DFT results

According to PBEsol, ordered In0.6Al0.4As (space group #160) (+1.5% uniaxial strain along [0001]) has a lowest optical phonon frequency at Γ (imaginary shown as negative) of 33.34 cm-1.
At the r2SCAN level, Al2PTaO8 (space group #65) shows a lowest optical phonon frequency at Γ (imaginary shown as negative) of -115.7 cm-1, an orientationally averaged electronic relative permittivity ε_r,∞ of 3.977 and an orientationally averaged refractive index in the long-wavelength limit of 1.994.